Simulation summary

When ordered VTa$_{0.5}$Nb$_{0.5}$O$_{4}$ [Pmm2] is calculated with r2SCAN (remark: doubtful: it includes the strain energy of another functional's geometry), the energy of mixing from VNbO4 and VTaO4 in the Pmma structure is -2.180 meV/atom.